Computed values

Calculations on La2AgGa2 in C2/m with DFT-r2SCAN yield a n(Ga 4s) per atom summed over filled states of 1.2, a mean energy of the filled gallium 4s states measured from the Fermi level of -6.06 eV, a n(Ga 4p) per atom summed over filled states of 2.3 and a mean energy of the filled gallium 4p states measured from the Fermi level of -1.63 eV.
Calculations on BaAu4In2Ga in R-3m, No. 166 with DFT-r2SCAN yield a size of the In NMR quadrupolar coupling CQ of 109 MHz, a highest NQR transition frequency for In of 18.1 MHz, an electric field gradient (EFG) Vzz at gallium nuclei of 2.58 ×10²¹ V/m², a quadrupole asymmetry parameter for gallium of 0.00, a size of the Ga NMR quadrupolar coupling CQ of 10.7 MHz and a highest NQR transition frequency for Ga of 5.33 MHz.
With DFT-r2SCAN, we obtain for ZrTaCr4 in F-43m a mean atomic volume of 14.3 Å3/atom.
Calculations on EuAsO2I in P21/m with DFT-r2SCAN yield a spin splitting between the valence band edges of 2.76 eV and a CBM offset between the two spin channels of 0.02 eV.
Calculations on Cu13Zn3 in P-6m2 with DFT-r2SCAN yield an avg. Bader vol. (Cu) of 11.8 Å³ and an avg. Bader vol. (Zn) of 11.6 Å³.
With r2SCAN+U, we obtain for NiAs2O6 in P-31m, No. 162 a calculated direct band gap of 3.76 eV.
Calculations on YSc2Pd4Ga in R-3m, No. 166 with DFT-r2SCAN yield an unscreened intraband plasma energy of 3.56 eV, a lowest of the three principal unscreened plasma energies of 3.50 eV, a lowest plasmon energy ħω_pl of 11.83 eV, a plasmonic figure of merit −ε′/ε″ at 633 nm of 0.48, a solar absorptance αs (opaque) of 41 % and a visible light transmission (VLT) through a 10 nm film of 41 %.
Calculations on Y5Sc4In4 in I4/m with DFT-r2SCAN yield an imaginary part of the interband dielectric function at 0.5 eV of 58, an imaginary part of the interband dielectric function at 0.75 eV of 40, an imaginary part of the interband dielectric function at 1 eV of 35, an imaginary part of the interband dielectric function at 1.25 eV of 28, an imaginary part of the interband dielectric function at 1.5 eV of 25 and an imaginary part of the interband dielectric function at 2 eV of 15.
With DFT-HSE06, we obtain for Fr2NaNpCl6 in Fm-3m, No. 225 a calculated direct band gap of 3.77 eV.
With r2SCAN+rVV10, we obtain for BaGa2PaBr8 in P2/m, No. 10 a minimum protactinium–bromine bond distance d_min of 2.75 angstrom, a minimum gallium–bromine bond distance d_min of 2.87 angstrom and a minimum barium–bromine bond distance d_min of 3.16 angstrom.
Calculations on La5IrS4 in I4/m, No. 87 with r2SCAN+rVV10 yield a minimum lanthanum–iridium bond distance d_min of 2.86 angstrom and a minimum lanthanum–sulfur bond distance d_min of 2.93 angstrom.
With DFT-r2SCAN, we obtain for MgZrAu4 in C2/m, No. 12 an avg. Bader vol. (Mg) of 5.7 Å³, an avg. Bader vol. (Zr) of 12.9 Å³ and an avg. Bader vol. (Au) of 22.7 Å³.
With r2SCAN+U+rVV10, we obtain for MnO2 in R-3m, No. 166 a hull distance of 71 meV atom⁻¹ and a crystal density of 4.60 g/cm3. Experimentally, MnO2 (pyrolusite, P42/mnm) has a density of 5.234 g/cm³ (X-ray).
Calculations on Cs2AgBaCl5 in Cmc21, No. 36 with r2SCAN+rVV10 yield a minimum silver–chlorine bond distance d_min of 2.51 angstrom, a minimum barium–chlorine bond distance d_min of 2.99 angstrom and a minimum cesium–chlorine bond distance d_min of 3.39 angstrom.
Calculations on LuNb3(PO4)6 in R3, No. 146 with DFT-r2SCAN yield an electron effective mass in the ab plane of 6.6 m₀ and an electron effective mass along [001] of 7.9 m₀.
Calculations on PtCuAu6 in P4/mmm, No. 123 with DFT-r2SCAN yield a n(Pt 5d) per atom summed over filled states of 9.2, a mean energy of the filled platinum 5d states measured from the Fermi level of -2.37 eV, a n(Cu 3d) per atom summed over filled states of 9.8, a mean energy of the filled copper 3d states measured from the Fermi level of -2.22 eV, a n(Au 5d) per atom summed over filled states of 9.7 and a mean energy of the filled gold 5d states measured from the Fermi level of -4.31 eV.
Calculations on Bi2MgTe4 in R-3m, No. 166 with DFT-HSE06 yield a calculated direct band gap of 1.31 eV, a calculated band-gap energy (incl. SOC) of 0.28 eV and a calculated minimum direct band gap with spin-orbit coupling of 0.28 eV.
With r2SCAN+rVV10, we obtain for C4H16CaCl2N8O4 in P21/c a mean atomic volume of 10.0 Å3/atom.
Calculations on CsAsSe2 in Pbca, No. 61 with r2SCAN + spin-orbit coupling yield a spin-splitting energy ΔE (VB) of 0.00 meV, a valence-band spin-splitting coefficient α of 0.00 eV Å, a spin splitting of the conduction band of 0.00 meV and a CB spin-splitting coefficient α of 0.00 eV Å.
With r2SCAN shifted to the HSE06 gap, we obtain for LiBa4Mo2N7 in P2/c, No. 13 an optical absorption edge at 1 μm⁻¹ (direct transitions only) of 3.11 eV, a calculated absorption onset relative to the band gap of 0.27 eV, an optical absorption edge at 10 μm⁻¹ (direct transitions only) of 3.34 eV, an optical absorption coefficient for vertical transitions at a wavelength of 589 nm of 0.00 per μm and a theoretical maximum power conversion efficiency of a 0.5 μm thick solar cell from direct absorption of 3.5 %.
With DFT-r2SCAN, we obtain for K2NaIrH6 in Fm-3m, No. 225 an electric field gradient (EFG) Vzz at potassium nuclei of 0.00 ×10²¹ V/m², an electric field gradient (EFG) Vzz at sodium nuclei of 0.00 ×10²¹ V/m², an electric field gradient (EFG) Vzz at iridium nuclei of 0.00 ×10²¹ V/m², an electric field gradient (EFG) Vzz at hydrogen nuclei of 1.32 ×10²¹ V/m², a quadrupole asymmetry parameter for hydrogen of 0.00 and a size of the H NMR quadrupolar coupling CQ of 0.091 MHz.
Calculations on Ni2GeF8 in C2/m, No. 12 with r2SCAN+U yield a splitting between the top valence band and the next same-spin band of 0.01 eV.
Calculations on C13H18N2OS in Cc, No. 9 with r2SCAN+rVV10 yield an avg. Bader vol. (C) of 9.2 Å³, an avg. Bader vol. (H) of 6.4 Å³, an avg. Bader vol. (O) of 14.9 Å³, an avg. Bader vol. (N) of 12.3 Å³ and an avg. Bader vol. (S) of 28.1 Å³.
Calculations on MoFe6Al5 in Cmmm with DFT-r2SCAN yield a largest sphere-integrated spin magnetisation of 2.00 Bohr magnetons.